Calculated properties

HSE06 ΔSCF on r2SCAN+rVV10 geometries run on (OH + H)/Si(100)-(2×1) (one pair per dimer, all OH on one side of the row), N atom (in a molecule with no bond to the surface; bonded to 3 C; one of 2 alike) of intact adsorbed 1,3-dimethylimidazol-2-ylidene, at a coverage of 0.85/nm² (remark: the surface is metastable, as it has a lower form; at best metastable, as a reacted form is lower; less sure, as electrons probably drifted into a level that the hole pulls down) finished: N 1s BE (vs. E_vac of the adsorbate-free surface, one-point calibration to experiment) = 406.10 eV
G0W0@ωB97X-D3(BJ)//ωB97X-D3(BJ) run on gaseous RhMe(CO), name: carbonyl(methyl)rhodium (remark: not checked against measurements) finished: EB of occupied level 7 (numbered from the HOMO, degenerate levels grouped) = 14.1 eV, EB of occupied level 8 (numbered from the HOMO, degenerate levels grouped) = 15.4 eV, EB of occupied level 9 (numbered from the HOMO, degenerate levels grouped) = 18.5 eV, EB of occupied level 10 (numbered from the HOMO, degenerate levels grouped) = 21.9 eV, EB of occupied level 11 (numbered from the HOMO, degenerate levels grouped) = 34.2 eV
DFT (r2SCAN) run on O vacancy near the interface of monoclinic-phase HfO₂(001) on an amorphous SiO₂ layer, 0.5 Å into the monoclinic HfO2 from interface 2, total charge +2, reaction: H in the O vacancy + H on a nearby anion → the vacancy + H2 (remark: one path at one site in one model; an end point may not be fully relaxed; the path dips below its start; not checked against measurements) finished: ΔE_rxn = -0.58 eV
RPBE on rescaled rev-vdW-DF2 geometries run on H-substituted CoSi₂(110) (one Co replaced in the terminating Co/Si plane), side-of-vacancy site for H, vacancy formation energy included (remark: the same calculation in rev-vdW-DF2 missed its lab check on pure metals) finished: substitution energy of H for Co, H from gaseous ½ H₂, Co returned to ferromagnetic solid Co = 1.24 eV, segregation energy ΔE_seg referenced to a like site 3.8 Å beneath the surface (negative values favour this site) = -1.25 eV